In3Ga2AlN3As3 (Cm) | BEEF-vdW | average DOS within approximately ±0.4 eV of the Fermi level 0.163 states/eV per atom | mixing enthalpy with respect to P31m Ga5AlN3As3 and P31m In5AlN3As3 -80.94 meV per atom
C15 PuIr2, zirconium atom occupying a plutonium lattice site (Zr_Pu), 1 in 8 | LDA (remark: doubtful: it includes the strain energy of another functional's geometry) | ΔE_sub -0.03 eV
gamma′-Cu3Al | SCAN+rVV10 | average DOS within approximately ±0.4 eV of the Fermi level 0.287 states/eV per atom
Co4PtNi2 (R3m), (11-20) surface, 6.4 Å film | r²SCAN | mean nearest-neighbour (NN) spacing 2.376 angstrom | z_max − z_min of the slab's atomic positions 5.469 angstrom | shortest interatomic distance d_min 2.294 angstrom
Zr3Nb3Sn2Pb (P-62m) | LDA | average DOS within approximately ±0.4 eV of the Fermi level 1.018 states/eV per atom
Ag3In2Sn2(110) (C2/m), 9.0 Å film | PBEsol | electron work function 4.32 eV
TaRh2 (Cmmm) | HSE06 (remark: doubtful: it includes the strain energy of another functional's geometry) | E_f -0.78 eV per atom
beta-Mg2Si | r²SCAN | aggregate compressional wave velocity VP 7.980 km s⁻¹ | polycrystalline shear wave velocity 5.071 km s⁻¹ | elastic Debye temperature θD 600.6 K; vs experiment: Debye temperature = 398 K
Ti2VGe6 (C222) | PET-OMat-S (machine-learned potential) | E_f -0.33 eV per atom
ZrIr4Sn6, thin (001)-oriented layer, about 10 Å thick (on the ordered crystal's own axes), with Pb for the outermost Sn | PBEsol | electron work function 4.15 eV
Nb5Al3 (I4/mcm) | r²SCAN | average DOS within approximately ±0.4 eV of the Fermi level 0.682 states/eV per atom
Nb6PtAl (Pm-3) | r²SCAN | average DOS within approximately ±0.4 eV of the Fermi level 1.124 states/eV per atom